Simulation summary

At the r²SCAN level, Ba2Zn2As2O (space group C2/m) shows a bandgap pressure coefficient αP of -10.7 meV/GPa, a calculated volume deformation potential of the band gap aV of 0.59 eV, a calculated dE_g^dir/d ln V of 0.20 eV and an inverse volume compressibility of 55.3 GPa.

At the r²SCAN level, RbSrPO4 (space group Pnma) shows a bandgap pressure coefficient αP of 108 meV/GPa, a calculated volume deformation potential of the band gap aV of -6.94 eV, a calculated dE_g^dir/d ln V of -6.94 eV and an inverse volume compressibility of 64.2 GPa.

In the lab, K2CrO4 (Pnma) shows a bulk modulus of 26 GPa. According to r²SCAN, K2CrO4 (space group Pnma) has a bandgap pressure coefficient αP of -1.9 meV/GPa, a calculated volume deformation potential of the band gap aV of 0.06 eV, a calculated dE_g^dir/d ln V of 0.06 eV and an inverse volume compressibility of 29.8 GPa.

According to r2SCAN+rVV10, HfS3 (space group Cmcm) has a bandgap pressure coefficient αP of -65.4 meV/GPa, a calculated volume deformation potential of the band gap aV of 2.35 eV, a calculated dE_g^dir/d ln V of 2.35 eV and an inverse volume compressibility of 35.9 GPa.

At the r²SCAN level, rhombohedral double perovskite Ba2BiTaO6 shows a bandgap pressure coefficient αP of -21.6 meV/GPa, a calculated volume deformation potential of the band gap aV of 2.94 eV, a calculated dE_g^dir/d ln V of 2.95 eV and an inverse volume compressibility of 136 GPa.

At the r2SCAN+rVV10 level, demicheleite-(Cl) (BiSCl) (space group Pnma) shows a bandgap pressure coefficient αP of -74.8 meV/GPa, a calculated volume deformation potential of the band gap aV of 1.84 eV, a calculated dE_g^dir/d ln V of 1.70 eV and an inverse volume compressibility of 24.5 GPa.

At the r²SCAN level, KAgCr2O7 (space group Pnma) shows a bandgap pressure coefficient αP of -61.0 meV/GPa, a calculated volume deformation potential of the band gap aV of 1.73 eV, a calculated dE_g^dir/d ln V of 1.50 eV and an inverse volume compressibility of 28.4 GPa.

According to r2SCAN+rVV10, ReNCl4 (space group I4) has a bandgap pressure coefficient αP of -84.0 meV/GPa, a calculated volume deformation potential of the band gap aV of 1.30 eV, a calculated dE_g^dir/d ln V of 0.80 eV and an inverse volume compressibility of 15.5 GPa.